1. AlTi4N3 MAX phase: r2SCAN average linear CTE at 1300 K 9.6 ×10⁻⁶ K⁻¹